Calculated properties

[r2SCAN molecular dynamics] hydroxylated monoclinic HfO2(-111), with 2.3 terminal OH and 2.3 bridging OH per nm², then modified (OH replaced by Cl: 3.1 per nm²), recoil ejection of Cl from the surface, Cl knocked outward at 0° to the surface normal, starting 0.28 Å below the highest atom, 2 Cl-Hf bonds to the substrate, 1.31 nm² supercell at 0 K (remark: not checked against measurements; the fragment may still share charge with the slab where its flight was stopped): estimated kinetic energy remaining in the outward motion of Cl once free of the surface, given a recoil of 6.889 eV = 0.37 eV
[r2SCAN molecular dynamics] bare p(2×2) buckled-dimer (100) surface of silicon modified by adding 1.7 HCl per square nanometer, recoil ejection of Cl from the surface, T = 0 K, cell area A = 1.18 nm², outward recoil ⊥ surface, outermost Cl bound to 1 surface Si (remark: not checked against measurements): estimated kinetic energy remaining in the outward motion of Cl once free of the surface, given a recoil of 5.04 eV = 0.14 eV, estimated kinetic energy remaining in the outward motion of Cl once free of the surface, given a recoil of 6.06 eV = 1.39 eV
[r2SCAN molecular dynamics] (0001) surface of ruthenium, initially bare, with 4.0 chlorine atoms added per square nanometer, recoil ejection of Cl from the surface, outermost Cl atom with 3 Cl-Ru bonds to the surface, recoil along the outward surface normal, 0.76 nm² cell, 0 K (remark: not checked against measurements): estimated kinetic energy remaining in the outward motion of Cl once free of the surface, given a recoil of 4.087 eV = 0.13 eV, estimated kinetic energy remaining in the outward motion of Cl once free of the surface, given a recoil of 5.775 eV = 1.82 eV
[r2SCAN molecular dynamics] α-cristobalite SiO2(101) with 4.9 single silanols per nm², then modified (added HCl: 0.6 per nm²), recoil ejection of Cl from the surface, Cl atom 1.59 Å below the topmost atom, with 1 Cl-Si bond to the surface, recoil along the outward surface normal, 1.63 nm² cell, 0 K (remark: not checked against measurements): estimated kinetic energy remaining in the outward motion of Cl once free of the surface, given a recoil of 6.793 eV = 0.35 eV, estimated kinetic energy remaining in the outward motion of Cl once free of the surface, given a recoil of 6.948 eV = 0.48 eV, estimated kinetic energy remaining in the outward motion of Cl once free of the surface, given a recoil of 7.384 eV = 0.83 eV
[r2SCAN molecular dynamics] (100) surface of copper, initially bare, with 3.9 chlorine atoms added per square nanometer, recoil ejection of Cl from the surface, outermost Cl atom with 4 Cl-Cu bonds to the surface, recoil along the outward surface normal, 1.01 nm² cell, 0 K (remark: not checked against measurements): estimated kinetic energy remaining in the outward motion of Cl once free of the surface, given a recoil of 5.208 eV = 1.61 eV